First-principles data

Within scalar-relativistic CCSD(T), an isolated neutral Br–Kr atom pair (lowest state found, E(AB) − E(A) − E(B)) (remark: not checked against measurements) is found to have an interaction energy (0.6 Å apart) of 1124.1 eV, an interaction energy (0.7 Å apart) of 637.3 eV, an interaction energy (0.8 Å apart) of 390.2 eV, an interaction energy (0.9 Å apart) of 253.5 eV, an interaction energy (1 Å apart) of 170.4 eV and an interaction energy (1.1 Å apart) of 115.6 eV.
Within scalar-relativistic Hartree-Fock, an isolated neutral Be–Fe atom pair (lowest state found, E(AB) − E(A) − E(B)) (remark: not checked against measurements) is found to have an interaction energy (0.35 Å apart) of 623.0 eV, an interaction energy (0.4 Å apart) of 443.2 eV, an interaction energy (0.45 Å apart) of 326.5 eV, an interaction energy (0.5 Å apart) of 246.0 eV, an interaction energy (0.6 Å apart) of 142.4 eV and an interaction energy (0.7 Å apart) of 83.04 eV.
Within scalar-relativistic r2SCAN, an isolated neutral Pd–Bi atom pair (lowest state found, E(AB) − E(A) − E(B)) (remark: not checked against measurements; lacks spin-orbit coupling, which matters here) is found to have an interaction energy (1.2 Å apart) of 137.6 eV, an interaction energy (1.3 Å apart) of 88.75 eV, an interaction energy (1.4 Å apart) of 56.61 eV, an interaction energy (1.5 Å apart) of 35.78 eV, an interaction energy (1.6 Å apart) of 22.22 eV and an interaction energy (1.8 Å apart) of 7.426 eV.
an isolated pair of neutral Ar and Re atoms (lowest electronic state found, relative to the separate atoms) was studied in scalar-relativistic LDA (remark: not checked against measurements; lacks spin-orbit coupling, which matters here), where its interaction energy (2.8 Å apart) equals 0.121 eV, its interaction energy (3 Å apart) equals 0.026 eV, its interaction energy (3.25 Å apart) equals -0.032 eV and its interaction energy (3.5 Å apart) equals -0.051 eV.